When CaIrSn [P-62m, No. 189] is calculated with MACE-MPA-0 (machine-learned potential), the Hill shear modulus is 32.36 GPa, the modulus of elasticity (Hill average) is 85.66 GPa, the stiffness matrix element C11 is 118.2 GPa, the stiffness matrix element C12 is 66.66 GPa, the stiffness matrix element C13 is 60.45 GPa and the stiffness matrix element C33 is 116.5 GPa.